crystal & symmetry & system & theory & remark & result \\
\hline
La₂NS & R3̄m, No. 166 & - & DFT (PBEsol) & - & formation energy -1.83 eV per atom \\
CuLu₂CsTeSe₃ & Cmc2₁, No. 36 & neutral Te vacancy & r²SCAN+rVV10 & - & change of the net moment by a vacancy 0.00 μB \\
Bi₇ZnBePd₁₅ & P1, No. 1 & - & r2SCAN meta-GGA & - & volume 18.1 Å³ per atom \\
SnNiLi & Pnma, No. 62 & (1 0 1) facet & r2SCAN meta-GGA & on (101), next to Ni & energy of H2's fragments side by side in r2SCAN -0.87 eV \\
Ru₃Sr₂O₈ & C2/m, No. 12 & (1 0 0) facet & r2SCAN meta-GGA & - & ionization energy 1.72 eV \\
Mo₄SiB₄ & C2, No. 5 & nonmagnetic calculation & r2SCAN meta-GGA & - & formation energy -0.41 eV per atom \\
Ca5CuV3O13 & P63/m & - & r2SCAN meta-GGA & - & density 3.51 g/cm³; energy above competing phases -20 meV/atom; cohesive energy 5.89 eV/atom \\
InGaTeO6 & P321 & (11-21) surface & r2SCAN meta-GGA & may be polar & surface energy 1.52 J/m² \\
Ga₈Se₉ & P3m1, No. 156 & - & the study of doping limits (r²SCAN+rVV10, against HSE06's band edges) & - & p-type doping limit above the valence-band top 0.06 eV; n-type doping limit below the conduction-band bottom 0.03 eV \\
Al₈Y₂SrC₈ & P2/m, No. 10 & - & r2SCAN meta-GGA & - & magnetic moment 0.00 μB per atom \\
Hf₆Ge₇Se₇ & Amm2, No. 38 & - & r²SCAN+rVV10 & - & magnetic moment 0.00 μB per atom \\
TaKO₂ & P6₃/mmc, No. 194 & - & r2SCAN meta-GGA & - & mean surface energy of the equilibrium shape 0.70 J/m²; share of the equilibrium shape on its main form of face 54 %; flatness of the equilibrium shape 2.41; elongation of the equilibrium shape 1; sphericity of the equilibrium shape 0.79; formation energy of a 5 nm particle -2.212 eV per atom \\